DFT results

monoclinic HfO2 (space group P21/c), F on O's site next to La on Hf's site, charge -2, on the O site with 3 Hf at 2.04 to 2.14 Å by r2SCAN -> O QTAIM charge (single atom, 2.9 Å from the defect centre, higher-valued of 2 site types there) -1.28 e, Bader effective charge of an individual O atom at a distance of 3.0 Å from the defect center -1.29 e, Bader charge of one O atom 3.1 Å from the defect center (lower value of the 2 types at that distance) -1.39 e, O QTAIM charge (single atom, 3.1 Å from the defect centre, higher-valued of 2 site types there) -1.29 e, Bader effective charge of an individual Hf atom at a distance of 3.4 Å from the defect center 2.65 e, Bader effective charge of an individual O atom at a distance of 3.6 Å from the defect center -1.35 e